## MgZr2Pd9 (space group P4/mmm), neutral Mg-on-Pd antisite (site 2 of 4), 24-atom cell, from the pure elements
r2SCAN+SOC results
remark: doubtful: it includes the strain energy of another functional's geometry
formation energy: 0.47 eV

## Br₄PdTl₂ (space group P4/mmm), Tl_Pd⁰ center, 28-atom cell, from the pure elements
DFT (PBEsol) results
remark: doubtful: it includes the strain energy of another functional's geometry
formation energy: -0.49 eV

## Ni2CuSb (space group Fm-3m), neutral Cu vacancy, 32-atom cell, from the pure elements
r2SCAN+rVV10 results
formation energy: 0.26 eV

## HgSSe₂Zn₂ (space group I-4m2), Se_S⁰ center, 30-atom cell, from the pure elements
r2SCAN meta-GGA results
formation energy: 0.17 eV

## Ga₈RhSc₂ (space group Cmmm), V_Ga⁰ center (site 3 of 3), 33-atom cell, from the pure elements
SevenNet-l3i5 (machine-learned potential) results
formation energy: 1.21 eV

## AlPd₃Si₄Sr₂ (space group P-4m2), Si_Pd⁰ center (5-fold site), 30-atom cell, from the pure elements
HSE06 hybrid DFT results
remark: doubtful: it includes the strain energy of another functional's geometry
formation energy: 1.05 eV

## B₄Ta₃W₃ (space group C2), V_B⁰ center (site 3 of 3), 30-atom cell, from the pure elements
HSE06 hybrid DFT results
remark: doubtful: it includes the strain energy of another functional's geometry
formation energy: 2.42 eV

## AlCa₂Rh₃ (space group R-3m), Rh_Al⁰ center, 24-atom cell, from the pure elements
rev-vdW-DF2 results
remark: doubtful: it includes the strain energy of another functional's geometry
formation energy: 1.37 eV

## CaF₈HfLi₂ (space group I-4), Hᵢ⁰ center, 24-atom cell, from the pure elements
DFT (PBEsol) results
formation energy: 2.69 eV

## AlBaOSr₂ (space group Pmmm), V_O⁰ center, 30-atom cell, from the pure elements
r2SCAN meta-GGA results
formation energy: 6.53 eV

## Ga₇Te₁₀ (space group R32), V_Ga⁰ center (site 3 of 3), 34-atom cell, Ga-rich
DFT (PBEsol) results
formation energy: 1.64 eV

## C₄Mo₃Ta₃ (space group P4mm), V_Mo⁰ center (site 1 of 3), 40-atom cell, from the pure elements
DFT (PBEsol) results
formation energy: 3.12 eV

## GaMg₁₄Sn (space group P-6m2), V_Mg⁰ center (next to 2 Ga and 10 Mg), 32-atom cell, from the pure elements
DFT-LDA results
remark: doubtful: it includes the strain energy of another functional's geometry
formation energy: 0.83 eV

## AgAsS (space group Pnma), neutral As-on-S antisite, 48-atom cell, from the pure elements
HSE06 hybrid DFT results
remark: doubtful: it includes the strain energy of another functional's geometry
formation energy: 1.47 eV

## Ni₁₄TaZn (space group P4/mmm), Ta_Ni⁰ center (site 2 of 5), 32-atom cell, from the pure elements
DFT (PBEsol) results
formation energy: -1.17 eV

## Ga2Al2P3As (space group Pm), neutral Al vacancy (next to 2 As and 2 P), 32-atom cell, from the pure elements
r2SCAN+D4 results
remark: doubtful: it includes the strain energy of another functional's geometry
formation energy: 4.89 eV